formula & space group & functional & result \\
\hline
hexagonal Y$_{4}$InN$_{3}$ & P6$_{3}$/mmc, No. 194 & DFT-r2SCAN & real dielectric function ε$_{1}$(633 nm) 0.18; dielectric loss factor ε″ at 633 nm wavelength 6.4 \\
monoclinic Y$_{4}$SiAsSe$_{2}$ & P2/m, No. 10 & DFT-r2SCAN & G-modulus 51.8 GPa; E-modulus 127 GPa; transverse contraction ratio 0.22; D$_{calc}$ 5.19 g/cm3; modulus of hydrostatic compression 76.5 GPa; universal elastic anisotropy index 0.51 \\
tetragonal Gd$_{2}$OsIrP$_{2}$O$_{2}$ & P-4m2, No. 115 & DFT-r2SCAN & unscreened Drude ħω_p 2.97 eV; lowest principal unscreened plasma frequency 0.55 eV; ħω of the lowest plasmon 0.91 eV; energy width of the transparent range above the plasmon 0.16 eV; solar absorptivity of the opaque material 62 %; visible light transmittance of a 10 nm film 29 % \\
SbOSe & C2 & r2SCAN+rVV10 & antimony 5s occupation number per atom 1.7; occupied Sb 5s band center relative to the valence band maximum -7.76 eV; antimony 5p occupation number per atom 1.7; occupied Sb 5p band center relative to the valence band maximum -4.29 eV; oxygen 2p occupation number per atom 5.0; occupied O 2p band center relative to the valence band maximum -4.26 eV \\
monoclinic Ti$_{2}$Ta$_{2}$Mo & C2/m, No. 12 & DFT-r2SCAN & V/N 17 Å³ per atom \\
orthorhombic ZrVIr & Imma, No. 74 & DFT-r2SCAN & stiffness matrix element C$_{44}$ 99.1 GPa; stiffness matrix element C$_{55}$ 75.8 GPa; stiffness matrix element C$_{66}$ 73.6 GPa \\
trigonal Cs$_{3}$Ac(AsO$_{4}$)$_{2}$ & P-3m1, No. 164 & DFT-r2SCAN & average Bader volume of Cs 35.7 Å3; average Bader volume of Ac 22.2 Å3; average Bader volume of As 7.7 Å3; average Bader volume of O 18.5 Å3 \\
tetragonal LuNbOs$_{2}$ & P4/mmm, No. 123 & DFT-r2SCAN & nearest-neighbour bond length d(Nb–Os) 2.73 Å; nearest-neighbour bond length d(Lu–Os) 2.90 Å \\
orthorhombic La$_{2}$PdSi & Amm2, No. 38 & DFT-r2SCAN & G-modulus 20.3 GPa; E-modulus 54.5 GPa; transverse contraction ratio 0.34; D$_{calc}$ 6.51 g/cm3; modulus of hydrostatic compression 53.9 GPa; universal elastic anisotropy index 1.3 \\
rhombohedral BaPdAg$_{2}$Ga$_{4}$ & R-3m, No. 166 & DFT-r2SCAN & absorption cross section per unit volume of a small sphere in water from 400 to 700 nm 18 μm²/μm³; absorption cross section per unit volume of a small sphere in water from 700 to 1350 nm 4.7 μm²/μm³ \\
trigonal NaCeMgBr$_{6}$ & P-31c, No. 163 & r2SCAN+U & calculated smallest direct gap 2.14 eV \\
Ag2Zn2Al3 & P21/c & DFT-r2SCAN & nearest-neighbour bond length d(Zn–Al) 2.65 Å; nearest-neighbour bond length d(Ag–Al) 2.68 Å \\